Simulation summary

[r2SCAN+U] bismuth iron oxide (Pna21, No. 33): theoretical band gap = 2.5 eV
[DFT (r2SCAN)] LiTi4N4 (I4/m), spin-orbit: if heavy: phonon-limited resistivity at 300 K along the best direction in r2SCAN, with any correction for spin-orbit coupling = 13.22 μΩ cm, ratio of the highest to the lowest resistivity by direction in r2SCAN, with any correction for spin-orbit coupling = 2.32, phonon-limited resistivity at 77 K by Ziman's formula in r2SCAN, with any correction for spin-orbit coupling = 0.86 μΩ cm, rise of the phonon-limited resistivity with temperature at 300 K in r2SCAN, with any correction for spin-orbit coupling = 0.498 % per K, Drude lifetime of the electrons at 300 K in r2SCAN, with any correction for spin-orbit coupling = 11.5 fs, plasma energy in r2SCAN, with any correction for spin-orbit coupling = 4.48 eV